Simulation summary

cubic nickel [Fm-3m], Ni-site Zn impurity at the edge dislocation (b = 1/2⟨110⟩), 1/2⟨110⟩(111) slip system, dislocation line along ⟨112⟩, one defect every 8.7 Å along the dislocation
functional: RPBE
distance from Zn to its nearest atom (in the bulk): 2.54 Å
Löwdin charge of Zn (in the bulk): 0.89 e
Hirshfeld moment of Zn (in the bulk): 0.05 μB

HfN [Fm-3m], O trapped at a vacancy of Hf, O next to 3 Hf and 4 N, including the vacancy's formation, O taken from H2O with release of H2, removed Hf referred to the pure element
functional: r2SCAN+rVV10 on rescaled r2SCAN geometries
remark: not checked against measurements; a site further from the vacancy may bind it more
solution energy (without zero-point energy): 3.11 eV
solution energy (with zero-point energy from r2SCAN): 2.92 eV

Σ9 (110)/(-7-78)[1-10] asymmetric tilt grain boundary in bcc W
functional: LAK + Landauer transport
remark: the same calculation in r2SCAN missed its lab check
specific resistance: 2.09 fΩ m²
mean electron reflection probability (incident from the (110) grain): 58.8 %
mean electron reflection probability (incident from the (-7-78) grain): 61.1 %
Landauer conductance per area: 0.2873 ×10¹⁵ S/m²

adlayer of acac on Al-terminated RuAl(100), 1.07 nm² cell, acac: acetylacetonate
functional: optB88-vdW//rev-vdW-DF2
remark: not checked against measurements; at best metastable in rev-vdW-DF2
mean formation energy per adsorbate (4.7 per nm², against CH4(g), H2O(g) and H2(g)): 3.44 eV

vacuum-separated ZrO2 (011) slab containing 8 cation planes and constructed from the non-centrosymmetric orthorhombic structure (space group Pca2_1), polar c axis, 3 O adsorbed as peroxide per 38 Å² cell on each surface
functional: r2SCAN+rVV10
remark: not checked against measurements
spacing between cation layers 7 and 8 (counted from the polarization's positive face): 1.663 Å

Sc/Ta co-substituted Pca2₁ ZrO2 (Sc on 3.12% of cation sites, Ta on 3.12% of cation sites), fully relaxed at zero stress, one Zr30ScTaO64 special quasirandom structure, uniform switching path that exchanges the polar and spacer layers
functional: PBEsol
remark: not checked against measurements; another path to the same state is lower
switching barrier: 99.6 meV per formula unit

Rh [Fm-3m], Mg on Rh's site
functional: r2SCAN
remark: the same calculation in PBEsol missed its lab check
isotropic principal value of the elastic dipole (positive if it expands the crystal): 2.9 eV

a-InGaZnO4 surface, OH coverage 6.9 nm⁻², reaction O-Zr(NMe2)3* + H2O → O-Zr(NMe2)2(OH)* + HNMe2 (co-reactant's ligand exchange; following O-H* + Zr(NMe2)4 → O-Zr(NMe2)3* + HNMe2; the grafted Zr is bonded to one O and one OH of the surface), lateral cell area of 1.16 nm²
functional: r2SCAN+rVV10
remark: one patch of a glass that a learned potential made
length of the new Zr-O bond in the product: 2.06 Å

α-gallium(III) nitride, hydrogen at an interstitial site complexed with a gallium monovacancy (H_i–V_Ga), M_tot = 2 μ_B at q = 0, M_tot = 1 μ_B at q = -1
functional: DD-r2SCAN
remark: the spin is unsure; such values missed their lab check
emission width at 0 K (electron capture at charge 0): 0.39 eV
emission width at 0 K (hole capture at charge -1): 0.33 eV

low-density SiO2 glass, one CH4 molecule
functional: transition-state theory on PBE0-D3(BJ) on r2SCAN+rVV10 geometries
remark: not checked against measurements; the glass is a bond-switching model; uncertain by an order of magnitude or more; a real film may be far more permeable
log10 of the permeability in mol/(m s Pa) (dilute gas, 25 °C, median over 5 cells): -17.1
log10 of the permeability in mol/(m s Pa) (dilute gas, 200 °C, median over 5 cells): -16.0
log10 of the permeability in mol/(m s Pa) (dilute gas, 400 °C, median over 5 cells): -15.4
log10 of the permeability in mol/(m s Pa) (dilute gas, 900 °C, median over 5 cells): -14.6

amorphous Ga-Zn oxide (Ga:Zn = 5:1), O atom (bonded to 2 Ga and 1 Zn; 2.53 Å from the defect) at an O vacancy (charge 0; the missing O was bonded to 2 Ga and 1 Zn; nearest metals Ga at 1.6 Å, Ga at 1.8 Å, Zn at 2.5 Å, Ga at 3.0 Å and Ga at 3.3 Å)
functional: HSE06 on r2SCAN geometries
remark: such values missed their lab check; a learned potential made the glass
quadrupole coupling C_Q of ¹⁷O: 5.87 MHz

the gas-phase dissociative ionization e⁻ + Cu(OH)(Me-amd) → Cu(OH)⁺ + Me-amd + 2 e⁻, Me-amd: N,N'-dimethylacetamidinato
functional: ωB97M-V//ωB97X-D3(BJ)
remark: not checked against measurements
thermochemical threshold energy at 0 K: 11.87 eV

cubic molybdenum [Im-3m], freestanding (111) thin film (t = 0.91 nm), thickness 10 ML, temperature 300 K, current direction [10-1]
functional: r2SCAN
remark: not checked against measurements
ballistic conductance per width (Fermi level shifted by -0.2 eV): 8.12 G₀/nm
ballistic conductance per width (Fermi level shifted by -0.1 eV): 6.47 G₀/nm
ballistic conductance per width (Fermi level shifted by +0.1 eV): 6.98 G₀/nm
ballistic conductance per width (Fermi level shifted by +0.2 eV): 6.29 G₀/nm

hexagonal tantalum mononitride [P-6m2], V_Ta–F complex, F with 2 Ta and 4 N neighbors
functional: r2SCAN
vibrational energy ħω of F in the fixed host (lowest of three modes): 47 meV
vibrational energy ħω of F in the fixed host (middle of three modes): 59 meV
vibrational energy ħω of F in the fixed host (highest of three modes): 81 meV

Cl-covered InP(110) at a coverage of 10.9 Cl atoms/nm², starting from the clean surface, A = 1.47 nm² per surface cell
functional: rev-vdW-DF2//r2SCAN+rVV10
remark: a rebuilt layer, which a real surface needn't reach; r2SCAN+rVV10 missed its lab check on level shifts
shift of the vacuum level from the unmodified surface (against the potential deep in the slab): 0.54 eV

the reaction CH3CHCH3* → CH3CCH3* + H* on Si-terminated C54-TiSi2(111)
functional: optB88-vdW//rev-vdW-DF2
remark: the same calculation in rev-vdW-DF2 missed its lab check
activation barrier from the adsorbed reactant: 0.95 eV

gas-phase reaction AlHI2 → AlHI + I
functional: rev-vdW-DF2//PBE0-D3(BJ)
remark: not checked against measurements
reaction enthalpy at 298 K: 317.9 kJ/mol

Si(100) (2×1) reconstructed surface with every dimer atom capped by one H, dicarbonyl(methylcyclopentadienyl)(nitrosyl)molybdenum adsorbed, slab cell with a surface area of 1.18 nm²
functional: transition-state theory on HSE06-D3(BJ)//r2SCAN+rVV10
remark: not checked against measurements
log10 of the rate constant of molecular desorption in s⁻¹ (150 °C): 10.7
log10 of the rate constant of molecular desorption in s⁻¹ (250 °C): 12.0
log10 of the rate constant of molecular desorption in s⁻¹ (350 °C): 12.9

the aqueous cleavage of the Si-C bond of SiF3-CH2SiH3 (a cluster model of SiC or SiCO) by acid hydrolysis with H3O⁺, 3 further explicit waters, etchant at 1 mol/L, associative path
functional: ωB97M-V/C-PCM//B3LYP-D4
remark: this method missed its lab check; the change with temperature is unreliable; probably too high, as the hydronium must stay beside the bond
log10 of the Eyring rate per bond in s⁻¹ (80 °C, 1 mol/L of etchant): -17.4
log10 of the Eyring rate per bond in s⁻¹ (160 °C, 1 mol/L of etchant): -13.8

wurtzite GaN with Y on 16.7% of the cation sites, stress-free, one quasi-random Ga40Y8N48 cell
functional: r2SCAN+rVV10
volume per cation site: 24.51 Å³
c/a ratio: 1.597
mean internal parameter u: 0.3821

bare (100) face of TiN vs. amorphous SiO2 with 4.1 OH per nm², initial uptake of HfCl4 after the inhibitor pyridine (100 Pa; a full layer wherever it stays), 10 Pa precursor partial pressure
functional: transition-state theory on optB88-vdW//r2SCAN+rVV10 (no better than guessing on published processes)
remark: r2SCAN+rVV10 missed its lab check on sticking probabilities; first steps on ideal surfaces, not a film's selectivity; one patch of a glass that a learned potential made; the slab has a lower form; this approach missed its lab check on selectivity; uptake on TiN(100) is rough
log10 of the uptake rate on TiN(100) over that on SiO2 (150 °C): -21.7

β-Si3N4(0001) with 6.0 NH2 and 6.0 NH per nm², after replacing 0.7 NH2 per nm² by Cl, 1.50 nm² cell
functional: r2SCAN+rVV10
highest occupied level of the slab's upper half (relative to vacuum): -4.66 eV
lowest unoccupied level of the slab's upper half (relative to vacuum): -0.58 eV

reaction [Ge(OH)4] + C6H8O7 ⇌ [Ge(C6H6O7)(OH)2(H2O)2] in aqueous solution, ligand, in any protonation state: citrate
functional: ωB97M-V/SMD//B3LYP-D4 with 12 explicit outer waters
remark: not checked against measurements, and ωB97M-V/SMD's mean absolute error on binding constants is 1.8 log units
log10 of the equilibrium constant at 25 °C: 2.4
standard Gibbs energy of reaction at 25 °C: -13.7 kJ/mol

pair of neutral Ne and K atoms in vacuum, lowest electronic state identified
functional: scalar-relativistic r2SCAN
highest occupied orbital energy (1.5 Å apart): -2.42 eV
highest occupied orbital energy (1.6 Å apart): -2.42 eV
highest occupied orbital energy (1.8 Å apart): -2.42 eV
highest occupied orbital energy (2 Å apart): -2.43 eV
highest occupied orbital energy (2.2 Å apart): -2.44 eV
highest occupied orbital energy (2.4 Å apart): -2.45 eV